{"compound": "Rh4SbAs3Se4", "space_group": "R3", "method": "optB86b-vdW", "remark": "doubtful: it includes the strain energy of another functional's geometry", "mixing energy relative to RhSbSe and RhAsSe in the P213 structure [meV atom⁻¹]": 18.02}
{"compound": "TaNa3S2Se2", "space_group": "Fmm2", "method": "r²SCAN+rVV10", "V/N [A^3/atom]": 24.0}